Calculated properties

At the HSEsol level, Tl2Hg4AlCl9 (P-1) shows a theoretical Eg^dir of 4.15 eV, a theoretical electronic band gap Eg with SOC included of 3.89 eV, a volumetric mass density of 5.00 g/cc and a signed distance to the hull of all other phases (positive above) of 26 meV atom⁻¹.
According to r2SCAN, from the Fermi surface, In₂KAs₂ (#166) has a ⟨ωp⟩ (r2SCAN) of 2.06 eV.